First-principles data

Crystal & Symmetry & Case & Functional & Work function φ [eV] \\
\hline
γ-TiAl & P4/mmm & (110) surface, 10.0 Å film & PBE & 4.04 \\
Ti3CN2 & I4/mmm & (001)-oriented surface, thickness t = 12.7 Å & PBEsol & 3.02 \\